DFT results

Compound; Symmetry; System; Method; Remark; Calculated energy band gap [eV]
Ag5Al3; -; (100) film, about 9 Å thick ({103} on the underlying tetragonal axes), with Pd for the outermost Ag; rMS-RPBEl; -; 0.0
YRh₂Sn (100) surface; I4/mmm, #139; 8.9-Å-thick slab; LDA; -; 0.0
AgPd₅Al; P1, #1; -; WC; -; 0.0
Sc2IrCoGa4; Amm2; (010) surface, 4.1 Å film; HISS; -; 0.0
Ag₂PO₄; Fddd, #70; -; HSEsol; -; 0.0
IrSiTe; P21/c; -; HSEsol; -; 1.6
Nb₂Cu; P4/nmm, #129; -; vdW-DF-cx; -; 0.0
TiTaWAl; -; (110)-oriented film, approximately 12 Å thick; SOGGA; -; 0.0
CaMgSb2; -; (100) film, about 9 Å thick ({100} on the underlying tetragonal axes), with Cd for the outermost Mg; r²SCAN; doubtful: the gap is so narrow that the bands may be crossed or inverted; 0.1
BaMgO₂ (001) surface; Pnma, #62; 6.0-Å-thick slab; HSE06; -; 4.0
Ti₂RhN (112̄0) surface; R3̄m, #166; 5.8-Å-thick slab; HSE06; -; 0.0
In2GaP2As; Cm; -; HSE03; -; 1.0
K₂Pd₃Te₄ (001) surface; Fmmm, #69; 6.7-Å-thick slab; HSEsol; -; 1.2
Mg3Zn2Sn; P4/mmm; (110) surface, 11.7 Å film; LDA; -; 0.0
YScRhPt; P4mm, #99; -; r²SCAN; -; 0.0
MgPt2In; I4/mmm; (100) surface, 10.4 Å film; HSE06; -; 0.0
ZrSnO4; C2/c; (010) surface, 10.6 Å film; r²SCAN; -; 3.8
Sc₂FeAl₄Ge₂ (101) surface; I4/mmm, #139; 7.8-Å-thick slab; r2SCAN+rVV10; -; 0.0
ZnInPS; R3m, #160; -; vdW-DF2; -; 0.6
Cs₂BaI₄; C2/m, #12; -; HSE06; -; 4.5
CsAlSe2; C2/c; (001) surface, 5.5 Å film; HSEsol; -; 3.5
Zn8N4H3F; C222; -; r²SCAN; -; 1.3
Ta4Nb4Mo; I4/mmm; (110) surface, 13.8 Å film; HSE06; -; 0.0
RbKScSbTe₄; P2/m, #10; -; LDA; -; 1.1
Ta2VSi2; P4/mbm; -; HSE06; -; 0.0
Pd5AuIn6; P2/m; -; HSEsol; -; 0.0
CuAl₄ (101̄1) surface; R3̄m, #166; 12.1-Å-thick slab; HISS; -; 0.0
BaPtZn; P6̄m2, #187; -; MS1; -; 0.0
PbSnTe₂ (112̄0) surface; R3m, #160; 6.6-Å-thick slab; HSE06; -; 1.0
Y₃Ag₃Si₂Ge (101̄0) surface; P6̄2m, #189; 18.1-Å-thick slab; HSE06; -; 0.0
LaYInGa; -; (110)-oriented film, approximately 8 Å thick; HSE06; -; 0.0
indium diiodide; Pnna, #52; -; AM05; -; 2.0